When Np-237 Moessbauer spectrometry of NpO6SbTl (Imma, orthorhombic) is calculated with r2SCAN, the Np Mössbauer shift δ (w.r.t. NpAl2) is -61 mm/s.

When CaNi4O8 (R-3m) is calculated with r²SCAN+U, the bulk modulus B0 is 107 GPa.